Simulation summary

[hybrid DFT (HSE06)] cobalt zirconium nitride CoZr4N5 [I4/m] (remark: not the ground state): V/N = 11.6 Å^3/atom